Computed values

NaCl-type indium monotelluride by vdW-DF-C09 => DOS near E_F (about ±0.4 eV) 0.450 states/eV per atom
CdZn5S4Te2 in P3m1, As substituting for S (site 4 of 4), 1 in 16 by DFT (PBEsol) => computed widest DOS gap near the Fermi level E_F 0.412 eV, computed electronic gap between occupied and empty levels 0.000 eV
ZrCuNaTe3(1 0 0) slab in Pnma, 22.1 Å film by r2SCAN meta-GGA => surface energy per unit area 0.20 J/m²
Ni5Pt2Fe2, (100)-oriented film, about 12 Å thick (on the ordered crystal's own axes) by HSE06 hybrid DFT => computed energy band gap 0.00 eV